First-principles data

[rev-vdW-DF2] bare GaN(10-10) surface, ordered monolayer of the carboxylic acid C13H10O2 (R-COOH → RCOO* + H*, R = biphenyl-4-yl, H* on a surface anion), Γ = 2.43 molecules nm⁻², 2/cell: average number of bonds anchoring the adsorbate to the surface = 2 per molecule, mean d(O_mol–Ga_surf) = 1.99 angstrom
[rev-vdW-DF2] bare Cu(111), ordered monolayer of the carboxylic acid C8H8O2 (R-COOH → RCOO* + ½ H2, R = benzyl), 5.21 molecules per nm², 2 per cell: average number of bonds anchoring the adsorbate to the surface = 2 per molecule, mean d(O_mol–Cu_surf) = 2.01 angstrom